DFT results

Q: What does r2SCAN+rVV10 give for the (0001) surface of γ-GeSe (space group P63mc)?
A: The surface energy is 0.1 J/m^2.

Q: What does r2SCAN give for the (111) surface of YZrPd6 (space group P4/mmm)?
A: The surface energy is 1.9 J/m^2.